Simulation summary

amorphous GaZnO_x (Ga/Zn = 1/2), Zn atom (bonded to 4 O; 2.95 Å from the defect) at an O vacancy (charge +2; the missing O was bonded to 1 Ga and 2 Zn; nearest metals Zn at 2.1 Å, Zn at 2.1 Å, Ga at 2.5 Å, Zn at 2.9 Å and Zn at 3.3 Å) by LAK on r2SCAN geometries (remark: such values missed their lab check; a learned potential made the glass; includes a lasting rearrangement of the glass) => nuclear quadrupole coupling constant C_Q of ⁶⁷Zn 21.0 MHz